With r²SCAN, we obtain for vacancy-trapped oxygen in Re (rhenium) (space group P63/mmc) (remark: not checked against measurements) a log₁₀ cv for 50% O trapping at 100 °C (cv in vacancies per host atom) of -29.1, a log₁₀ cv for 50% O trapping at 400 °C (cv in vacancies per host atom) of -16.3 and a log₁₀ cv for 50% O trapping at 800 °C (cv in vacancies per host atom) of -10.4.
With r²SCAN, we obtain for O at a vacancy trap on the Nb sublattice of NbB2 (niobium diboride) (space group P6/mmm) (remark: not checked against measurements; the real crystal is probably full of vacancies, unlike this ideal one) a log₁₀ cv for 50% O trapping at 100 °C (cv in vacancies per host atom) of -17.8, a log₁₀ cv for 50% O trapping at 400 °C (cv in vacancies per host atom) of -10.2 and a log₁₀ cv for 50% O trapping at 800 °C (cv in vacancies per host atom) of -6.7.